With DFT (LDA), we obtain for ordered ReS1.5Te0.5 (Imm2, No. 44) a formation energy of -0.4 eV atom⁻¹.

Calculations on Mg2Ba4P3Cl3 (C2/m, No. 12) with SevenNet-l3i5 (machine-learned potential) yield a formation energy of -1.4 eV atom⁻¹.